{"compound": "Ti₂PaNa₃Te₆", "space_group": "C2/m", "method": "DFT-HSE06", "calculated least direct gap [eV]": 0.89}
{"compound": "FrCoCl3", "space_group": "P63/mmc", "method": "DFT-HSE06", "calculated least direct gap [eV]": 4.40, "calculated band gap with spin-orbit coupling [eV]": 4.34}
{"compound": "alpha-(UO₂)₂(C₂O₄)(OH)₂·2H₂O", "method": "DFT-HSE06", "calculated least direct gap [eV]": 4.28, "calculated band gap with spin-orbit coupling [eV]": 4.06, "calculated least direct gap with spin-orbit coupling [eV]": 4.09}
{"compound": "In₂Sr₂O₅", "space_group": "C2/m", "method": "GW (G₀W₀@r²SCAN)", "calculated least direct gap [eV]": 3.84, "quasiparticle weight at valence top": 0.76, "quasiparticle weight at conduction bottom": 0.83, "calculated band gap with spin-orbit coupling [eV]": 3.46, "calculated least direct gap with spin-orbit coupling [eV]": 3.84}
{"compound": "MgSnS₃O₁₂", "space_group": "R3c", "method": "DFT-HSE06", "calculated least direct gap [eV]": 4.60, "calculated band gap with spin-orbit coupling [eV]": 4.60, "calculated least direct gap with spin-orbit coupling [eV]": 4.60}
{"compound": "ordered Cd₀.₅Zn₀.₅O", "space_group": "P4̄m2", "method": "DFT-HSE06", "calculated least direct gap [eV]": 1.45, "calculated band gap with spin-orbit coupling [eV]": 1.43}
{"compound": "Np2Cl8F", "space_group": "P-1", "method": "DFT-HSE06", "calculated least direct gap [eV]": 0.31}
{"compound": "CdAs₂", "space_group": "Pna2₁", "method": "DFT-HSE06", "calculated least direct gap [eV]": 1.65, "calculated band gap with spin-orbit coupling [eV]": 1.65, "observed": "CdAs2 (I4122): band gap = 1.0 eV (298 K)"}